* Sc(MeCp)3 adsorbed on Al/Sc-terminated Al3Sc(111) precovered with 15.3 Al per nm², 2.03 nm² cell: r2SCAN+rVV10//rev-vdW-DF2 (remark: the same calculation in rev-vdW-DF2 missed its lab check on clean surfaces; the surface itself rearranges) adsorption energy (negative if bound) -1.28 eV, change in adsorption energy from the clean surface (positive if weaker) 0.36 eV